Computed values

MgZnO2 (space group I-42d) by PBEsol => formation energy from the elements -2.05 eV atom⁻¹
aluminum monoxycarbide (space group P-4m2) by PBEsol (remark: without LO-TO splitting) => ω_max(Γ) 798 1/cm
La6Te4SO (space group C2/m), pressure: 4 GPa by r2SCAN => volume per atom 27.9 Å³ per atom
fergusonite LuNbO4 (space group C2/c), +1% biaxial strain in the (001) plane by r2SCAN => elastic strain energy 1.370 meV/atom, average in-plane stress (tensile positive) 1.830 GPa